Computed values

An O atom (bonded to 3 Ga and 1 Zn at 1.84 to 2.50 Å) in amorphous Ga-Zn oxide (Ga:Zn = 2:1) (defect-free, quenched sample 5) was studied in LAK on r2SCAN geometries (remark: such values missed their lab check; a learned potential made the glass), where its ¹⁷O C_Q equals 4.61 MHz.

Within HSE06, an As vacancy in the interfacial region of pseudomorphic In0.5Al0.5As on In0.5Ga0.5As(001) (0.7 Å into the In0.5Ga0.5As from interface 1, at a site bonded to 1 Al + 1 Ga + 2 In, Fermi level at the VBM of In0.5Ga0.5As, against grey As) (remark: one site in one model; the defect moves or rebonds away from this site; not converged with the cell's size; not checked against measurements) is found to have a defect formation energy in charge state -3 of 6.08 eV.